monoclinic BiSm2Cs3Te6 (C2/m) was studied in r2SCAN+rVV10 shifted to the HSE06 gap (remark: 4f levels left out), where its calculated onset above band gap equals 0.33 eV, its onset of direct absorption at 10 per μm equals 2.87 eV, its direct absorption at 589 nm equals 0.00 per μm and its efficiency of an ideal solar cell 0.5 μm thick by direct absorption equals 6.0 %.
Within r2SCAN meta-GGA, hexagonal Au6La2Ca (P6/mmm) is found to have a resistivity times mean free path along worst axis of 18.6 ×10⁻¹⁶ Ω m².